Within ωB97X-D3(BJ), gaseous InCl3(py)⁺ (doublet, cation of: trichloro(pyridine)indium) is found to have a largest angle subtended at In by Cl and N of 111 °. gaseous InCl3(NH3)⁺ (doublet, cation of: amminetrichloroindium) was studied in ωB97X-D3(BJ), where its largest angle subtended at In by Cl and N equals 110 °. gaseous InCl2(Me-amd)⁻ (doublet, anion of: dichloro(N,N'-dimethylacetamidinato)indium) was studied in ωB97X-D3(BJ), where its largest angle subtended at In by Cl and N equals 147 ° and its bond angle ∠(N–In–N) equals 56 °.